First-principles data

Calculations on V_In⁰ (site 4 of 4) in monoclinic ordered In₀.₅Ga₀.₁₂₅Al₀.₃₇₅P (Pm) (32-atom cell, from the pure elements) with DFT-LDA (remark: doubtful: it includes the strain energy of another functional's geometry) yield a formation enthalpy of 4.06 eV.
With MACE-MPA-0 (machine-learned potential), we obtain for rhombohedral MgSnGe₂O₆ (R3) (remark: doubtful: it includes the strain energy of another functional's geometry) an E_f of -1.86 eV/atom.
With HSE06+D3(BJ), we obtain for CuP2 (P21/c) a calculated smallest direct gap of 1.592 eV.
With r²SCAN+D3(BJ)-ATM, we obtain for a (101)-oriented tetragonal V₅S₄ surface (I4/m) (8.8 Å film) a work function Φ of 3.78 eV.
Calculations on tetragonal Sc₄CuAuAg₆ (I4mm) with HSEsol (remark: doubtful: it includes the strain energy of another functional's geometry) yield a mixing energy relative to Sc₂AuAg₃ and Sc₂CuAg₃ in the P4mm structure of -1.011 meV per atom.
Calculations on Ti substituting for Mn in L12 MnPt3 (Pm-3m) (1 in 8) with PBEsol+DMFT yield a long-time d-shell moment in the paramagnet (maximum over sites) of 3.900 μ_B and a largest unscreened (instantaneous) d-shell local moment of 4.012 μ_B.
With GGA-PBEsol, we obtain for V_Pd⁰ in tetragonal Sr₂PdAg₃Sb₄ (P4̄m2) (40-atom cell) a density of electronic states g(E) within roughly 0.4 eV on either side of the Fermi level of 0.379 states/eV per atom.
Calculations on Ni3Cu5 (Cmmm) with HSE06 hybrid DFT yield an E_f of 0.12 eV/atom.
With RPA@PBEsol, we obtain for NiRu7 (P-6m2) (remark: doubtful: it includes the strain energy of another functional's geometry) a ΔE_mix vs. P63/mmc Ru and P63/mmc Ni of 61.44 meV per atom.
With DFT-LDA, we obtain for P substituting for Sn in IrSnSe (P21/c) (1 in 12) a calculated E_gap (HOMO-LUMO) of 0.000 eV.
Calculations on the (10-11) surface of RuCo6 (R-3) (8.3 Å film) with SevenNet-l3i5 (machine-learned potential) yield a surface energy per unit area of 2.90 J/m².
With HSE06 hybrid DFT, we obtain for Cd_Zn in monoclinic ZnSnSi₂O₇ (C2/c) (1 in 4) a lattice constant a of 6.541 Å, a unit cell dimension b of 8.447 Å, a c-axis length of 9.383 Å, a mean dopant-site bond length (CN = 6) of 2.277 Å and a change in cell volume per atom of 1.687 %.
Calculations on a neutral Pt-on-Fe antisite (site 2 of 3) in Fe5Pt4Pd (C2/m) (30-atom cell) with DFT-LDA yield a density of electronic states g(E) within roughly 0.4 eV on either side of the Fermi level of 0.840 states/eV per atom, a near-E_F spin polarization of -35.39 %, a net spin magnetic moment per cell of 45.64 μ_B and a largest atomic spin magnetic moment of 2.871 μ_B.
With DFT-LDA, we obtain for V_Al⁰ (site 6 of 6) in rhombohedral InAl₆Sb₇ (R3m) (42-atom cell, from the pure elements) (remark: doubtful: it includes the strain energy of another functional's geometry) a formation enthalpy of 2.92 eV.
Calculations on a (010)-oriented orthorhombic MnRh₆Al₅ surface (Cmmm) (6.3 Å film) with HSE06 hybrid DFT yield a calculated energy gap of 0.00 eV.
With r2SCAN meta-GGA, we obtain for Ti_In in monoclinic In₂Si₂O₇ (C2/m) (1 in 8) a lattice constant a of 6.627 Å, a unit cell dimension b of 8.610 Å, a c-axis length of 4.690 Å, a mean dopant-site bond length (CN = 6) of 2.081 Å and a change in cell volume per atom of -1.084 %.
Calculations on the (11-20) surface of Ba4PdCuZn2 (P-6m2) (11.2 Å film) with r2SCAN meta-GGA yield a calculated energy gap of 0.00 eV.
With SCAN, we obtain for a (001)-oriented orthorhombic LiO₂ surface (Pbca) (3.7 Å film) an ionisation energy of 6.54 eV.
With HSE06 hybrid DFT, we obtain for V_Sc⁰ (3-fold site) in hexagonal Sc₃C₂Sb (P6₃/mmc) (36-atom cell) a density of electronic states g(E) within roughly 0.4 eV on either side of the Fermi level of 0.377 states/eV per atom.
With GGA-PBEsol, we obtain for a (001) thin film of Nb₂Co₇ (about 12 Å thick) a density of electronic states g(E) within roughly 0.2 eV on either side of the Fermi level of 1.354 states/eV per atom, a near-E_F spin polarization of -45.67 % and a largest atomic spin magnetic moment of 1.486 μ_B.
Calculations on a (112̄0)-oriented rhombohedral RuNi₂Cu surface (R3m) (5.1 Å film) with HSE06 hybrid DFT yield a work function Φ of 4.14 eV.
With HSE06 hybrid DFT, we obtain for As_S in monoclinic ordered Mg₀.₅Zn₀.₅S₀.₂₅Te₀.₇₅ (Pm) (1 in 4) a calculated widest band gap in the vicinity of the Fermi level of 2.377 eV and a calculated E_gap (HOMO-LUMO) of 0.000 eV.
With r2SCAN meta-GGA, we obtain for tetragonal Sc₅Te₄ (I4/m) a lattice constant a of 11.05 Å and a c-axis length of 4.051 Å.
With r2SCAN meta-GGA, we obtain for V_N⁰ (next to 5 Hf and 1 Nb) in tetragonal Hf₄NbN₅ (I4/m) (30-atom cell) a density of electronic states g(E) within roughly 0.4 eV on either side of the Fermi level of 0.295 states/eV per atom.